We ran ωB97M-V/SMD//B3LYP-D4 on the aqueous cleavage of the Si-O bond of SiF2-O in the ring SiF2O(SiH2O)3 (a cluster model of SiO2) by HF (with 3 extra explicit water molecules and 1 M etchant, via an associative route) (remark: this method missed its lab check) and found that its electronic energy of INT3 (adduct) relative to the separated reactants is -48.0 kJ mol⁻¹, its electronic energy of INT4 (adduct) relative to the separated reactants is -48.2 kJ mol⁻¹, its electronic energy ΔE of transition state 4 (Si–O bond rupture) referenced to the free reactants is -30.2 kJ mol⁻¹ and its electronic energy ΔE of the product complex referenced to the free reactants is -44.2 kJ mol⁻¹. We ran ωB97M-V/SMD//B3LYP-D4 on the aqueous cleavage of the B-N bond of B(OH)2-NHBH2 (a cluster model of boron nitride) by H3PO4 (3 further explicit waters, etchant at 1 mol/L, associative path) (remark: this method missed its lab check) and found that its electronic energy of INT3 (adduct) relative to the separated reactants is -10.3 kJ mol⁻¹, its electronic energy of the fourth transition state relative to the separated reactants (B-N breaks and H transfer) is 18.0 kJ/mol and its electronic energy ΔE of the product complex referenced to the free reactants is -50.8 kJ mol⁻¹. We ran ωB97M-V/SMD//B3LYP-D4 on the H₃O⁺-promoted hydrolysis of the Si–N bond of the Si3N4 model cluster Si(NH₂)₃-NHSiH₃ in water (with 3 extra explicit water molecules and 1 M etchant, via an associative route) (remark: this method missed its lab check) and found that its electronic energy of INT3 (adduct) relative to the separated reactants is -116.6 kJ mol⁻¹, its electronic energy of the fourth transition state relative to the separated reactants (3 H transfers) is -97.8 kJ/mol, its electronic energy of INT4 (adduct) relative to the separated reactants is -188.3 kJ mol⁻¹, its electronic energy of the fifth transition state relative to the separated reactants (H transfer) is -145.8 kJ/mol, its electronic energy change from the separated reactants to the fifth intermediate (an adduct) is -146.9 kJ mol⁻¹ and its electronic energy of the sixth transition state relative to the separated reactants (H transfer) is -138.3 kJ/mol. When the aqueous cleavage of the Si-O bond of Si(OSi(OH)3)(OH)2-OSi(OH)3 (a cluster model of SiO2) by HF with H3O⁺ (3 further explicit waters, etchant at 1 mol/L, its parts already together, associative path) is calculated with ωB97M-V/SMD//B3LYP-D4 (remark: this method missed its lab check), the electronic energy of INT3 (adduct) relative to the separated reactants is -51.5 kJ mol⁻¹, the electronic energy ΔE of transition state 4 (Si–O bond rupture) referenced to the free reactants is -48.7 kJ mol⁻¹ and the electronic energy ΔE of the product complex referenced to the free reactants is -80.6 kJ mol⁻¹. We ran ωB97M-V/SMD//B3LYP-D4 on the aqueous cleavage of the Si-N bond of Si(CH3)(NH2)2-NHSiH3 (a cluster model of SiCN) by water (3 further explicit waters, in pure water, associative path) (remark: this method missed its lab check) and found that its electronic energy of INT3 (adduct) relative to the separated reactants is -42.4 kJ mol⁻¹, its electronic energy ΔE of transition state 4 (Si–N bond rupture) referenced to the free reactants is -38.5 kJ mol⁻¹ and its electronic energy ΔE of the product complex referenced to the free reactants is -91.1 kJ mol⁻¹. We ran ωB97M-V/SMD//B3LYP-D4 on the aqueous cleavage of the Si-N bond of SiF3-NHSiH3 (a cluster model of silicon nitride) by water (3 further explicit waters, in pure water, associative path) (remark: this method missed its lab check) and found that its electronic energy of INT3 (adduct) relative to the separated reactants is -73.4 kJ mol⁻¹ and its electronic energy ΔE of the product complex referenced to the free reactants is -104.8 kJ mol⁻¹. We ran ωB97M-V/SMD//B3LYP-D4 on hydrolysis of Si(NH₂)₃–N(CH₃)₂ (a cluster mimicking SiCN) at the Si–N bond promoted by H₃PO₄(aq) (with 3 extra explicit water molecules and 1 M etchant, via an associative route) (remark: this method missed its lab check) and found that its electronic energy of INT3 (adduct) relative to the separated reactants is -198.4 kJ mol⁻¹, its electronic energy ΔE of transition state 4 (Si–O bond rupture) referenced to the free reactants is -139.7 kJ mol⁻¹, its electronic energy of INT4 (adduct) relative to the separated reactants is -179.3 kJ mol⁻¹, its electronic energy of the fifth transition state relative to the separated reactants (H transfer) is -154.1 kJ/mol, its electronic energy change from the separated reactants to the fifth intermediate (an adduct) is -172.1 kJ mol⁻¹ and its electronic energy of the sixth transition state relative to the separated reactants (Si-N breaks) is -119.8 kJ/mol. When Si–O bond cleavage in Si(NHSiH₃)(OSiH₃)(OH)-OSiH₃ (silicon oxynitride cluster model) by H2O in aqueous solution (neat H₂O, associative path, 3 added explicit H₂O) is calculated with ωB97M-V/SMD//B3LYP-D4 (remark: this method missed its lab check), the electronic energy of INT3 (adduct) relative to the separated reactants is 9.8 kJ mol⁻¹, the electronic energy ΔE of transition state 4 (Si–O bond rupture) referenced to the free reactants is 12.6 kJ mol⁻¹ and the electronic energy ΔE of the product complex referenced to the free reactants is -25.0 kJ mol⁻¹. We ran ωB97M-V/SMD//B3LYP-D4 on the aqueous cleavage of the Ge-O bond of Ge(OH)3-OGeH3 (a cluster model of GeO2) by water (3 further explicit waters, in pure water, associative path) (remark: this method missed its lab check) and found that its electronic energy of INT3 (adduct) relative to the separated reactants is -27.1 kJ mol⁻¹, its electronic energy ΔE of transition state 4 (Ge–O bond rupture) referenced to the free reactants is -24.4 kJ mol⁻¹ and its electronic energy ΔE of the product complex referenced to the free reactants is -37.6 kJ mol⁻¹. When Si-O bond breaking by acid hydrolysis (H₃O⁺, aqueous) in the Si(OH)₂F-OSi(OH)₃ cluster model of SiO₂ (with 3 extra explicit water molecules and 1 M etchant, via an associative route) is calculated with ωB97M-V/SMD//B3LYP-D4 (remark: this method missed its lab check; probably too high, as the hydronium must stay beside the bond), the electronic energy of INT3 (adduct) relative to the separated reactants is -8.5 kJ mol⁻¹, the electronic energy ΔE of transition state 4 (Si–O bond rupture) referenced to the free reactants is -7.2 kJ mol⁻¹ and the electronic energy ΔE of the product complex referenced to the free reactants is -34.5 kJ mol⁻¹. We ran ωB97M-V/SMD//B3LYP-D4 on the aqueous cleavage of the Si-O bond of Si(OSiH3)F2-OSiH3 (a cluster model of SiO2) by water (helped by H3PO4) (3 further explicit waters, etchant at 1 mol/L, associative path) (remark: this method missed its lab check) and found that its electronic energy of INT3 (adduct) relative to the separated reactants is -12.5 kJ mol⁻¹, its electronic energy ΔE of transition state 4 (Si–O bond rupture) referenced to the free reactants is -18.3 kJ mol⁻¹ and its electronic energy ΔE of the product complex referenced to the free reactants is -32.9 kJ mol⁻¹. When Si–N bond cleavage by aqueous H₂F₃⁻ in the silicon nitride cluster model SiF₃-N(SiH₃)₂ (with 3 extra explicit water molecules and 1 M etchant, via an associative route) is calculated with ωB97M-V/SMD//B3LYP-D4 (remark: this method missed its lab check), the electronic energy of INT3 (adduct) relative to the separated reactants is -150.9 kJ mol⁻¹ and the electronic energy ΔE of the product complex referenced to the free reactants is -155.2 kJ mol⁻¹. We ran ωB97M-V/SMD//B3LYP-D4 on Si-O bond breaking by H2O in the water-solvated Si(OSiH₃)₂(OCH₃)-OSiH₃ cluster model of SiO₂ (neat H₂O, associative path, 3 added explicit H₂O) (remark: this method missed its lab check) and found that its electronic energy of INT3 (adduct) relative to the separated reactants is 8.7 kJ mol⁻¹, its electronic energy of INT4 (adduct) relative to the separated reactants is 9.7 kJ mol⁻¹, its electronic energy ΔE of transition state 4 (Si–O bond rupture) referenced to the free reactants is 10.3 kJ mol⁻¹ and its electronic energy ΔE of the product complex referenced to the free reactants is -28.2 kJ mol⁻¹. We ran ωB97M-V/SMD//B3LYP-D4 on the aqueous cleavage of the Si-Ge bond of SiHF2-GeH3 (a cluster model of SiGe) by HF2⁻ (3 further explicit waters, etchant at 1 mol/L, associative path) (remark: this method missed its lab check) and found that its electronic energy of the third intermediate relative to the separated reactants (with the bond broken and a new group on the center) is -64.1 kJ/mol, its ΔE_elec(separated reactants → TS4, H transfer) is -63.1 kJ mol⁻¹ and its electronic energy ΔE of the product complex referenced to the free reactants is -183.6 kJ mol⁻¹. When Si–O bond cleavage in Si(OH)F₂-OSiH₃ (a cluster model of SiO₂) by aqueous NH₂OH attacking through its O atom (with 3 extra explicit water molecules and 1 M etchant, via an associative route) is calculated with ωB97M-V/SMD//B3LYP-D4 (remark: this method missed its lab check), the electronic energy of INT3 (adduct) relative to the separated reactants is -31.3 kJ mol⁻¹, the electronic energy ΔE of transition state 4 (Si–O bond rupture) referenced to the free reactants is -24.4 kJ mol⁻¹ and the electronic energy ΔE of the product complex referenced to the free reactants is -60.5 kJ mol⁻¹. When Si–O bond scission in Si(CH₃)(OH)₂–OSi(OH)₃ (low-k SiCOH cluster model) by HF together with H₃O⁺ in water (3 extra explicit H2O, [preassociated etchant] = 1 M, associative mechanism) is calculated with ωB97M-V/SMD//B3LYP-D4 (remark: this method missed its lab check), the electronic energy of INT3 (adduct) relative to the separated reactants is -38.2 kJ mol⁻¹, the electronic energy ΔE of transition state 4 (Si–O bond rupture) referenced to the free reactants is -38.3 kJ mol⁻¹ and the electronic energy ΔE of the product complex referenced to the free reactants is -74.9 kJ mol⁻¹.